First-principles data

We ran PBEsol ΔSCF on r2SCAN+rVV10 geometries on an F atom (in C5HF6O2; bonded to C; F-C 1.34 Å; one of 3 alike) of reacted hexafluoroacetylacetone (enol) (split into C5HF6O2 (on Hf) and H (on O)) on bare (-111) surface of monoclinic HfO2 (coverage 0.76 per nm²) (remark: not checked against measurements; other products may be lower) and found that its core-level F 1s binding-energy shift (relative to F bonded to C in gaseous Hhfac, F-C 1.35 Å) is -0.95 eV.
We ran PBEsol ΔSCF on r2SCAN geometries on B on Mg's site next to F on O's site in MgO (Fm-3m) (charge +2, atom: F with 5 Mg at 2.08 to 2.20 Å, part of the defect) (remark: such values missed their lab check, which had only other elements) and found that its core-level F 1s binding-energy shift (relative to F on O's site at charge +1) is -0.12 eV.